TaW2B6 (tantalum tungsten boride) (P6/mmm)
functional: GGA-PBE
electronic density of states near the Fermi level (within about 0.2 eV): 0.447 states/eV per atom

TaNbCN (P4/mmm)
functional: BLYP
electronic density of states near the Fermi level (within about 0.2 eV): 0.443 states/eV per atom
average Fermi velocity: 7.659 10⁵ m/s

ScHfNi4 intermetallic (F-43m)
functional: PET-OMat-S (machine-learned potential)
formation energy: -0.50 eV atom⁻¹

Pb2NbTiO6 (P4/mmm), +3.6% biaxial strain in the (110) plane
functional: LDA
remark: doubtful: the k-mesh, or the interpolation on it, may be too coarse
electronic density of states near the Fermi level (within about 0.2 eV): 0.243 states/eV per atom